DFT results

GaAlAs2 (P-4m2) with Cd on 12.5% of the Ga sites (1.4×10²¹ cm⁻³), ordered alloy, periodic array of neutral dopants, at the undoped r2SCAN lattice, no spin-orbit coupling
functional: DFT-r2SCAN
remark: not checked against measurements
VBM energy of the doped crystal relative to the pristine VBM, after alignment at the host cores: 0.172 eV
VBM spectral weight: 89 %
fraction of the valence band edge state on cadmium: 5.1 %
ΔEC on doping (host-core aligned): 0.200 eV
fraction of spectral weight preserved at the conduction band edge: 90 %
cadmium character of the conduction band edge: 2.7 %

h-BN (P63/mmc), B on N's site next to Mg on B's site, at the measured lattice, charge 0, spin 1/2, about C1 symmetry, nucleus: N with 3 B at 1.42 to 1.47 Å, 2.72 Å from the atom with the most spin
functional: DFT-HSE06
isotropic hyperfine parameter A_iso of ¹⁴N: 0.95 MHz
¹⁴N anisotropic hyperfine constant b (A∥ = a + 2b): 1.74 MHz
quadrupolar coupling constant CQ for nitrogen-14: 0.51 MHz
η_EFG: 0.55
∫(ρ↑ − ρ↓) dV over the atom's Voronoi cell: 0.031 electrons
s-orbital spin population in the atom's PAW sphere: 0.001 electrons